DFT results

With hybrid DFT (HSE06), we obtain for As2BaCdMnO2Zn2 in I4mm (constrained to the BaSrMnZn2As2O2 lattice) (remark: doubtful: the k-mesh, or the interpolation on it, may be too coarse) a magnetic moment of 0.54 μB per atom.
With vdW-DF, we obtain for ordered VPtS3Te0.5Se0.5 in Cm a magnetic moment of 0.18 μB per atom.
With DFT (r2SCAN), we obtain for Co2Fe3Pt in P-3m1 a magnetic moment of 2.27 μB per atom.
Calculations on Ta2Fe3Co in R-3m (spins 120° order) with DFT (LDA) yield a magnetic moment of 0.00 μB per atom.
With DFT (r2SCAN), we obtain for Ca2O8V3 in C2/m ((001) in-plane biaxial strain of +1.5%, no out-of-plane cell relaxation) a magnetic moment of 0.23 μB per atom.
Calculations on NiCo5Ge3 in P63/mcm (at 6 GPa) with PBEsol+SOC yield a magnetic moment of 0.17 μB per atom.
With r²SCAN-L, we obtain for AgCo in R-3m (biaxial ε∥ = -0.8%, (0001) plane) a magnetic moment of 0.87 μB per atom.
With DFT-PBEsol, we obtain for ordered Ba1.5Sr0.5RhO4 in P-3m1 a magnetic moment of 0.10 μB per atom.
Calculations on CrF6In in R-3 with PBEsol+SOC yield a magnetic moment of 0.37 μB per atom.
With AM05+SOC, we obtain for Co6Hf2Sc3Ta in Cmmm a magnetic moment of 0.25 μB per atom.
With HISS, we obtain for CrRaS2 in P4/nmm (biaxial ε∥ = +1.5%, (001) plane) a magnetic moment of 1.00 μB per atom.
Calculations on Co4Ir in C2/m with DFT (r2SCAN) yield a magnetic moment of 1.63 μB per atom.